Computed values

Sc-Ru-In compound ScRuIn (space group I4mm), (110) surface, thickness t = 4.7 Å; vdW-DF3-opt1 (remark: doubtful: it includes the strain energy of another functional's geometry); surface formation energy 1.53 J m-2
BaNCOI(001) surface (space group Pnma), thickness t = 17.7 Å; PBEsol; surface formation energy 0.32 J m-2
barium calcium tungstate(010) surface (space group C2/m), thickness t = 5.9 Å; r2SCAN; surface formation energy 1.04 J m-2
Sc-Au-Ga compound Sc4AuGa3 (space group P4/mmm), (110) surface, thickness t = 11.8 Å; SevenNet-l3i5 (machine-learned potential); surface formation energy 0.86 J m-2
La3Rh2AgIn3 (space group P-62m), (10-10) surface, 13.1 Å film; r2SCAN; surface formation energy 1.02 J m-2
vanadium iron antimonide (VFeSb) (space group P6_3/mmc), (10-10) surface, thickness t = 11.3 Å; r²SCAN+rVV10 (remark: doubtful: it includes the strain energy of another functional's geometry); surface formation energy 1.10 J m-2
Ta-V-Mo compound Ta4VMo (space group P4/mmm), (110) surface, thickness t = 9.0 Å; PET-MAD-S 1.6 (machine-learned potential); surface formation energy 2.74 J m-2
Ti-Ir-Rh-Al compound TiIr2RhAl4 (space group R-3m), (11-20) surface, thickness t = 6.4 Å; HISS (remark: not the ground state; doubtful: it includes the strain energy of another functional's geometry); surface formation energy 1.91 J m-2
Fe-Pt-Ni compound Fe3Pt4Ni2 (space group C2/m), (100) surface, thickness t = 3.9 Å; HSE06 (remark: doubtful: it includes the strain energy of another functional's geometry); surface formation energy 1.82 J m-2
PbRaTeO6(11-20) surface (space group P312), thickness t = 11.0 Å; GAM (remark: doubtful: it includes the strain energy of another functional's geometry); surface formation energy 0.74 J m-2
GaSr2SbP(010) surface (space group P2_1/m), thickness t = 4.4 Å; PBEsol; surface formation energy 0.68 J m-2
Co-Pt-Ni compound CoPt2Ni (space group R-3m), (11-20) surface, thickness t = 4.0 Å; PBEsol; surface formation energy 2.45 J m-2
lanthanum palladium silver germanide (La2PdAgGe2) (space group P-6m2), (11-20) surface, thickness t = 8.8 Å; r2SCAN; surface formation energy 1.22 J m-2
Ni-In compound Ni8In (space group I4/mmm), (100) surface, thickness t = 7.6 Å; BEEF-vdW (remark: doubtful: it includes the strain energy of another functional's geometry); surface formation energy 2.16 J m-2
Ba-Ir-Cu-Zn compound Ba4IrCuZn2 (space group P-6m2), (11-20) surface, thickness t = 8.9 Å; HSE06 (remark: doubtful: it includes the strain energy of another functional's geometry); surface formation energy 0.48 J m-2
RhCo3Ni2 (space group P3m1), (11-20) surface, 5.1 Å film; SevenNet-l3i5 (machine-learned potential); surface formation energy 2.30 J m-2